Simulation summary

We ran r²SCAN on Mg5Ag4Bi (space group P4/mmm, no. 123) and found that its bulk modulus B0 is 62 GPa. We ran r²SCAN on Ba2PdSn6 (space group P-3m1) and found that its bulk modulus B0 is 34 GPa. When HfZrPt6 (space group P4/mmm, no. 123) is calculated with r²SCAN, the bulk modulus B0 is 246 GPa. We ran GGA-PBEsol on Nb2Co3Ga2 (space group R3m, no. 160) and found that its bulk modulus B0 is 200 GPa. When InAlO3 (space group P63/mmc, no. 194) is calculated with r2SCAN+rVV10, the bulk modulus B0 is 211 GPa. We ran r²SCAN on BeHgGe2As4 (space group I-4, no. 82) and found that its bulk modulus B0 is 69 GPa. We ran r²SCAN on Zr3AlO (space group Pm-3m) and found that its bulk modulus B0 is 142 GPa. We ran r²SCAN on Sc2RhAl (space group Fm-3m, no. 225) and found that its bulk modulus B0 is 112 GPa. We ran GGA-PBEsol on antiperovskite La3InC and found that its bulk modulus B0 is 60 GPa. We ran r²SCAN on ScNb2C3 (space group P-3m1, no. 164) and found that its bulk modulus B0 is 259 GPa. We ran r2SCAN+rVV10 on PuBr3-type dysprosium trichloride and found that its bulk modulus B0 is 32 GPa. We ran r²SCAN on TlPd2Te3 (space group P-3m1, no. 164) and found that its bulk modulus B0 is 27 GPa. We ran r²SCAN on VSbO5 (space group Cc, no. 9) and found that its bulk modulus B0 is 39 GPa. We ran r2SCAN+U on Ra4MnTiO8 (space group Cmmm, no. 65) and found that its bulk modulus B0 is 94 GPa. We ran r2SCAN+U on olivine lithium manganese(II) phosphate and found that its bulk modulus B0 is 92 GPa. We ran r²SCAN on SmCoGe (space group Pnma) and found that its bulk modulus B0 is 67 GPa.